[r²SCAN] amorphous InGaZnO4 (cooled at 270 K/ps), Zn atom (bonded to 4 O; 2.92 Å from the defect) at an O vacancy (charge +2; the missing O was bonded to 1 In and 3 Zn; nearest metals Zn at 1.9 Å, Zn at 2.1 Å, In at 2.6 Å, Zn at 2.9 Å and Ga at 3.3 Å) (remark: not checked against measurements; a learned potential made the glass; includes a lasting rearrangement of the glass; without the cell's charged background, about 0.2 eV higher per unit of positive charge; with the core hole its sign may differ): Zn 1s XPS binding energy shift (initial-state approximation) referenced to the mean of all Zn sites in the defect-free film = 0.38 eV, change in the atom's initial-state Zn 1s binding energy on introducing the defect = 0.04 eV